Calculated properties

r2SCAN+D3(BJ) predicts that KAgF2 (P63/mmc) (+1.5% biaxial strain in the (11-20) plane) has a calculated band gap of 2.10 eV. PBEsol predicts that Ni<sub>2</sub>In<sub>2</sub>Ge (P-3m1) has a calculated band gap of 0.00 eV. HSE06 gives RbK₂H₂F (I4/mmm) ((001) in-plane biaxial strain of +1.5%, no out-of-plane cell relaxation) a calculated band gap of 4.83 eV. HSE06 predicts that Rb<sub>2</sub>KTeH (P4/mmm) ([100] axis strained uniaxially by +1%) has a calculated band gap of 3.22 eV. HSE06 predicts that LiMgBO<sub>3</sub> (lithium magnesium borate) (P-1) has a calculated band gap of 6.66 eV. HSE06 gives BeCu<sub>2</sub>Cl<sub>4</sub> (I-42m) (P = 4 GPa) a calculated band gap of 4.15 eV. HSEsol+SOC gives MoAs (P-6m2) (-3% uniaxial strain along [0001], other dimensions held) a calculated band gap of 0.00 eV. HSE06 gives Ti<sub>3</sub>Zn<sub>2</sub>Ga (P4/mmm) ((001) in-plane biaxial strain of -0.75%) a calculated band gap of 0.00 eV. optB86b-vdW predicts that TaNi2Si2 (I4/mmm) (on the lattice of HfNi2Si2) has a calculated band gap of 0.00 eV. When VO2 (P21/c) is measured, the band gap is 0.7 eV (300 K). HSEsol predicts that tetragonal rutile vanadium dioxide has a calculated band gap of 0.00 eV. r²SCAN predicts that InPS<sub>2</sub>Se<sub>2</sub> (P1) has a calculated band gap of 2.35 eV. HSE06 predicts that Rb<sub>2</sub>H<sub>2</sub>Se (C2/c) (lattice parameters set to Rb<sub>2</sub>H<sub>2</sub>Te values) has a calculated band gap of 3.44 eV. r²SCAN predicts that BaLaTeS (C2/m) has a calculated band gap of 0.00 eV. HSE03 gives ScCo<sub>2</sub>Al (Fm-3m) (lattice parameters set to ScCo<sub>2</sub>Sn values) a calculated band gap of 0.00 eV. HISS gives ordered Ge<sub>0.5</sub>Si<sub>2.5</sub>C (Pmm2) (+3.6% [100] uniaxial strain, lateral dimensions fixed) (remark: doubtful) a calculated band gap of 0.50 eV. PBEsol gives CaSe<sub>2</sub> (C2/c) a calculated band gap of 0.31 eV. As measured, unstrained AgGaSe2 (I-42d) has a band gap of 1.81 eV (298 K, direct). PBEsol predicts that AgGaSe<sub>2</sub> (silver gallium selenide) (Pmn2<sub>1</sub>) (lattice parameters set to InGaSe<sub>2</sub> values) has a calculated band gap of 0.00 eV. HSEsol predicts that Ba<sub>4</sub>MnZn<sub>3</sub>Ge<sub>4</sub> (I-42m) has a calculated band gap of 0.00 eV. LDA predicts that Nb3Se2 (I4/mmm) has a calculated band gap of 0.00 eV. HSE06 predicts that K<sub>2</sub>ZnZrS<sub>4</sub> (P2/m) has a calculated band gap of 1.66 eV. HSEsol gives ordered Sn<sub>0.25</sub>Ge<sub>0.75</sub> (P3m1) ([11-20] axis strained uniaxially by -3%) a calculated band gap of 0.00 eV. evGW0@PBEsol gives Cu<sub>4</sub>Zn<sub>2</sub>Si<sub>2</sub>Se<sub>5</sub>S<sub>3</sub> (P1) (shear strain of +2.25% between the [001] and [100] directions) a calculated band gap of 1.80 eV. PBE0 predicts that KTlLi4Nb2S8 (Pm) has a calculated band gap of 4.14 eV. revTPSS predicts that Ag<sub>2</sub>CaGeCl<sub>6</sub> (R3) has a calculated band gap of 3.18 eV.